Calculated properties

At the DFT-r2SCAN level, the (101) surface of ScCoSn (space group Pnma) shows a work function φ of 3.76 eV.
At the DFT-r2SCAN level, the (110) facet of Co16Si15Bi (space group No. 225) shows a work function φ of 4.66 eV.
According to DFT-r2SCAN, the (100) surface of Mn5Ga6 (space group C2/m) has a work function φ of 4.53 eV.
According to DFT-r2SCAN, the (10-10) facet of Al2Pd3Hf3 (space group No. 193) has a work function φ of 4.29 eV.
According to r²SCAN+rVV10, the (110) facet of antiperovskite SnSr3O (space group No. 221) has a work function φ of 1.83 eV.
At the r²SCAN+rVV10 level, the (114) facet of SnTe3 (space group No. 123) shows a work function φ of 4.70 eV.
According to DFT-r2SCAN, the (20-21) facet of ZrNiAl-type RuHfP has a work function φ of 4.01 eV.
At the DFT-r2SCAN level, the (013) facet of ZnCo2Hf2 (space group No. 71) shows a work function φ of 3.93 eV.
At the DFT-r2SCAN level, the (201) facet of CoUAs2 (space group No. 129) shows a work function φ of 4.27 eV.
According to DFT-r2SCAN, the (130) facet of TiGeSi (space group No. 15) has a work function φ of 4.20 eV.
At the r²SCAN+rVV10 level, the (100) facet of B1 YTe shows a work function φ of 3.27 eV.
At the DFT-r2SCAN level, the (210) surface of HfPdGe (space group P21/m) shows a work function φ of 4.43 eV.
At the DFT-r2SCAN level, the (20-25) surface of Nb6Cu7 (space group R-3m) shows a work function φ of 4.20 eV.
According to DFT-r2SCAN, the (10-12) facet of SnY3N2 (space group No. 194) has a work function φ of 3.07 eV.
According to r²SCAN+rVV10, the (010) surface of Y5InTe4 (space group Immm) has a work function φ of 3.35 eV.
According to r²SCAN+rVV10, the (110) facet of AlZr4N2 (space group No. 63) has a work function φ of 3.06 eV.
At the DFT-r2SCAN level, the (331) surface of Sc2OsRh (space group Fm-3m) shows a work function φ of 3.89 eV.
According to DFT-r2SCAN, the (101) facet of Ga4Co4Ho3 (space group No. 71) has a work function φ of 3.11 eV.
According to DFT-r2SCAN, the (211) facet of Zn2Zr3O (space group No. 213) has a work function φ of 3.42 eV.
At the DFT-r2SCAN level, the (10-14) facet of CuCo (space group No. 166) shows a work function φ of 4.99 eV.
According to DFT-r2SCAN, the (210) facet of C15 Co2Zr has a work function φ of 3.83 eV.
At the DFT-r2SCAN level, the (203) facet of LaBaO (space group No. 129) shows a work function φ of 2.31 eV.
At the DFT-r2SCAN level, the (0001) surface of CaAl2Si2 (space group P-3m1) shows a work function φ of 4.36 eV.
At the DFT-PBEsol level, the (01-12) facet of Hg2Ti5C3 (space group No. 166) shows a work function φ of 4.08 eV.